Simulation summary

| Crystal | Case | Theory | Remark | Mean inverse phonon lifetime at 2 THz from defect-induced force-constant changes alone [ns⁻¹] | Mean inverse phonon lifetime at 3 THz from defect-induced force-constant changes alone [ns⁻¹] | Mean inverse phonon lifetime at 4 THz from defect-induced force-constant changes alone [ns⁻¹] | Mean inverse phonon lifetime at 6 THz from defect-induced force-constant changes alone [ns⁻¹] | Mean inverse phonon lifetime at 8 THz from defect-induced force-constant changes alone [ns⁻¹] | Mean inverse phonon lifetime at 12 THz from defect-induced force-constant changes alone [ns⁻¹] |
|---|---|---|---|---|---|---|---|---|---|
| 4H-silicon carbide | iron substituting for carbon, 4H polytype, C_k site, charge +1, 1 unpaired e⁻, off-site Fe (in effect an interstitial adjacent to a vacancy), without phonon scattering by free carriers, 1×10^20 defects/cm³ | HSE06 (partly with r2SCAN force constants) + T-matrix and Boltzmann transport | the same calculation in r2SCAN missed its lab check on dopants that give free carriers; the defect's scattering is probably a little low; leaves out scattering by the defect's spin or reorientation; from a small supercell, whose images affect the defect strongly | 0.44 | 2.7 | 12 | 230 | 170 | 150 |